DFT results

cubic ordered Ga0.75Al0.25P [P-43m], interstitial N (N_i), an ordered alloy; r2SCAN; Bader charge of the N atom (defect charge +2): -1.89 e; Bader charge of the N atom (defect charge 0): -2.07 e; Bader charge of the N atom (defect charge -1): -2.01 e
rhombohedral dibismuth triselenide, interstitial N (N_i); r2SCAN+rVV10 (remark: this charge state isn't settled); Bader charge of the N atom (defect charge +3): -1.12 e; Bader charge of the N atom (defect charge +1): -1.18 e